Simulation summary

Cu3SSe (P6_3mc) by r²SCAN -> volume-normalized absorption cross section of a small nanosphere in water (400–700 nm) 7.7 μm²/μm³, volume-normalized absorption cross section of a small nanosphere in water (700–1350 nm) 24 μm²/μm³